DFT results

crystal & symmetry & system & functional & volume per atom [Å³ per atom] \\
\hline
Hf2SnS5Se & P3m1 & -1.5% (0001) biaxial strain & PET-OMat-S+D3(BJ) (machine-learned potential) & 21.9 \\
Y4C2SeS & R3m & - & DFT (r2SCAN) & 19.7 \\
HfZrGa2 & C2 & -4.5% biaxial strain in the (100) plane & SevenNet-0 (machine-learned potential) & 18.4 \\
Cd3SbBr3 & Pm-3m & -3.6% (111) biaxial strain & DFT (PBEsol) & 26.7 \\